Computed values

clean (101̄0) face of InN, reaction CBr4(g) → CBr3* + Br* (dissociative adsorption; CBr3 goes to the In atom and Br to the N atom) at two bonded surface atoms (bare In and bare N), 1.61 nm² simulation cell; r2SCAN+rVV10; d(C–In) at the TS (bond formed): 3.70 Å; d(Br–N) at the TS (bond formed): 2.05 Å; TS bond length of the C–Br bond that is cleaved: 2.61 Å; lower bound on the magnitude of the imaginary frequency at the transition state: 64 1/cm